Computed values

r2SCAN+rVV10 run on CsAgHfTeSe2 (Cmcm) finished: V/N = 29.9 A^3/atom
r2SCAN meta-GGA run on YTaN2 (P63/mmc) finished: magnetic moment = 0.00 Bohr magnetons per atom
r2SCAN0 run on LiMg7(IO4)(SO4)7 (P1) finished: magnetic moment = 0.00 Bohr magnetons per atom
HSE06+D3 run on Ba3SrTe4 (Pm-3m) finished: calculated E_gap = 2.22 eV
r2SCAN meta-GGA run on BeGe2O5 (Pnnm) finished: magnetic moment = 0.00 Bohr magnetons per atom
r2SCAN meta-GGA run on PbCd3Si2O9 (P21/c) finished: shear modulus G = 46 GPa, elastic modulus (E) = 124 GPa
r2SCAN+rVV10 run on RaAg2GeS4 (Ama2) finished: density = 5.36 g/cm³, decomposition energy (negative if stable) = 20 meV/atom, E_coh = 3.94 eV/atom
r2SCAN+U run on Mg2NiO3 (C2/m) finished: shear modulus G = 126 GPa, elastic modulus (E) = 307 GPa
RPBE run on Co3Ni2Pt (130) (C2), slab: large finished: O adsorption energy (RPBE) = 0.11 eV
r2SCAN meta-GGA run on Pt4Sc3InO14 (R-3m), neutral O vacancy finished: vacancy-induced Δμ_tot = 0.00 μB
r2SCAN meta-GGA run on TiVO4 (C2/m) (remark: the magnetic order is undecided) finished: largest atom-resolved magnetic moment = 0.70 μB, magnetization = 0.17 T, energy gain of the FM state over the most stable alternative spin configuration = 0.0 meV per magnetic atom
r2SCAN meta-GGA run on BaCo2(AsO4)2 (R-3), neutral O vacancy (V_O), O-rich chemical potentials finished: energy of formation = 2.28 eV